First-principles data

Crystal; Symmetry; System; Method; Remark; Result
TiNb₆Ga; Amm2; -; rMS-RPBEl; -; density of states within about 0.2 eV of the Fermi level 1.100 states/eV per atom
HfPt₂Ge₃; Pm; -; HSE06; -; density of states within about 0.2 eV of the Fermi level 0.401 states/eV per atom
PdInSn; Cmmm; -; r2SCAN+SOC; -; density of states within about 0.2 eV of the Fermi level 0.357 states/eV per atom
L12 CrPd3; Pm-3m; +2.25% shear strain between [110] and [001]; mBEEF; not the ground state; "density of states within about 0.2 eV of the Fermi level 1.218 states/eV per atom; mean Fermi velocity 2.817 10⁵ m/s; spin polarisation near the Fermi level 38.87 %; largest spin moment on one atom 3.439 μB; energy relative to the unstrained cell -0.095 meV/atom; shear stress 1.389 GPa"
Ta3Hg; Pm-3n; -; HSE12; -; density of states within about 0.2 eV of the Fermi level 1.159 states/eV per atom
AgZnIn2; Amm2; -; rev-vdW-DF2; -; "density of states within about 0.2 eV of the Fermi level 0.326 states/eV per atom; mean Fermi velocity 11.41 10⁵ m/s"
BaPtSn₃; I4mm; -; optPBE-vdW; -; density of states within about 0.2 eV of the Fermi level 0.362 states/eV per atom
Ge₂SSeTe₂; P3m1; -; vdW-DF-cx; -; density of states within about 0.2 eV of the Fermi level 0.815 states/eV per atom
CrB-type ScSi; Cmcm; -; OFR2; -; "density of states within about 0.2 eV of the Fermi level 0.504 states/eV per atom; mean Fermi velocity 4.308 10⁵ m/s"
Pd3In; Pm-3m; +2% uniaxial strain along [001]; LDA; -; "density of states within about 0.2 eV of the Fermi level 0.804 states/eV per atom; mean Fermi velocity 3.596 10⁵ m/s; energy relative to the unstrained cell 1.278 meV/atom; uniaxial stress, positive in tension 1.453 GPa"
cubic perovskite BaCrO₃; -; -; r2SCAN+SOC; not the ground state; "density of states within about 0.2 eV of the Fermi level 0.696 states/eV per atom; largest spin moment on one atom 2.102 μB; largest orbital moment on one atom, in size 0.035 μB"
K2MnI5Br; I4mm; -; r²SCAN; -; "density of states within about 0.2 eV of the Fermi level 0.346 states/eV per atom; spin polarisation near the Fermi level 31.80 %; largest spin moment on one atom 3.628 μB"